Simulation summary

CTi8(211) surface (space group Fm-3m) by DFT-r2SCAN -> surface formation energy 2.1 J/m2
Co4Fe9(210) surface (space group I4/m) by DFT-r2SCAN -> surface formation energy 2.8 J/m2
CdI2O2Sr2(011) surface (space group P21/c) by r2SCAN+rVV10 -> surface formation energy 0.5 J/m2
AgFe2LiTe4(001) surface (space group I-4) by r2SCAN+rVV10 (remark: may be polar) -> surface formation energy 0.5 J/m2
CrSi2(111) surface (space group Fddd), no spin by DFT-r2SCAN (remark: may be polar) -> surface formation energy 2.2 J/m2
HfZr2Ta2Al2Si (space group Cmcm), (210) surface by DFT-r2SCAN -> surface formation energy 2.4 J/m2
KAl3Si (space group I4mm), (112) surface by DFT-r2SCAN -> surface formation energy 0.7 J/m2
Co2AlSi2 (space group P-3m1), (10-10) surface, no spin by DFT-r2SCAN -> surface formation energy 1.9 J/m2
Ti4CrMnInAl (space group R3m), (02-21) surface by DFT-r2SCAN -> surface formation energy 2.0 J/m2
AlO4W(11-1) surface (space group C2/m) by DFT-r2SCAN -> surface formation energy 1.6 J/m2
Mn8Sn5Ti7(312) surface (space group I4/m) by DFT-r2SCAN -> surface formation energy 1.4 J/m2
AlIr3LiSn2Ta3(101) surface (space group Imm2) by DFT-r2SCAN (remark: may be polar) -> surface formation energy 2.1 J/m2
NiPd2 (space group P-3m1), (01-11) surface by DFT-r2SCAN -> surface formation energy 1.6 J/m2
BeFeSi(113) surface (space group Fdd2), no spin by DFT-r2SCAN (remark: may be polar) -> surface formation energy 2.5 J/m2
Fe2Ga4Li(111) surface (space group P4/mmm) by DFT-r2SCAN -> surface formation energy 1.3 J/m2
HRe3Se4(100) surface (space group C2/m) by r2SCAN+rVV10 -> surface formation energy 0.5 J/m2
AgBiCdSnSr2(01-12) surface (space group P3m1) by DFT-r2SCAN -> surface formation energy 0.6 J/m2
Co3Cu5(102) surface (space group P4/mmm) by DFT-r2SCAN -> surface formation energy 2.1 J/m2
InSnTa2V4(112) surface (space group P4/mmm) by DFT-r2SCAN -> surface formation energy 1.8 J/m2
C3MnTa4(0001) surface (space group P63/mmc) by DFT-r2SCAN -> surface formation energy 1.8 J/m2
Co6RhPt (space group P4/mmm), (112) surface by DFT-r2SCAN -> surface formation energy 2.1 J/m2
AsS3Sb(010) surface (space group P21/c) by r2SCAN+rVV10 -> surface formation energy 0.2 J/m2
Ba3CdZnSc2As2O5 (space group I-4m2), (102) surface by DFT-r2SCAN -> surface formation energy 0.9 J/m2
Cs2Ba3Bi4 (space group Pnma), (021) surface by r2SCAN+rVV10 -> surface formation energy 0.5 J/m2
O2Sb(010) surface (space group P-1) by DFT-r2SCAN (remark: perhaps lowered by a distortion) -> surface formation energy 0.6 J/m2
La15Ge9O (space group P63mc), (10-10) surface by DFT-r2SCAN -> surface formation energy 0.9 J/m2
AlCoNa2O4(001) surface (space group Imma), no spin by DFT-r2SCAN -> surface formation energy 0.9 J/m2
Ag2LiO4V(001) surface (space group Pmn21) by DFT-r2SCAN -> surface formation energy 0.5 J/m2
Cs4MnCl6 (space group R-3c), (10-10) surface by r2SCAN+U+rVV10 -> surface formation energy 0.3 J/m2
Al2NiO6Si(11-26) surface (space group R3) by DFT-r2SCAN (remark: may be polar) -> surface formation energy 1.9 J/m2
Be2GaAl5Si2N10 (space group P21), (20-3) surface by DFT-r2SCAN -> surface formation energy 2.0 J/m2
Cu2Au5Al (space group Pbam), (010) surface by DFT-r2SCAN -> surface formation energy 1.1 J/m2